DFT results

Rb-struvite (RbMgPO4·6H2O) by r2SCAN+rVV10 -> pressure coefficient of the band gap dE_g/dP 150 meV/GPa, computed dE_g/d ln V -6.69 eV, computed rate of change of the minimum vertical gap with the natural logarithm of volume -7.58 eV, hydrostatic bulk modulus 44.7 GPa
HgRb2SiTe4 (I-42m) by r2SCAN+rVV10 -> pressure coefficient of the band gap dE_g/dP -95.0 meV/GPa, computed dE_g/d ln V 1.95 eV, computed rate of change of the minimum vertical gap with the natural logarithm of volume 1.94 eV, hydrostatic bulk modulus 20.5 GPa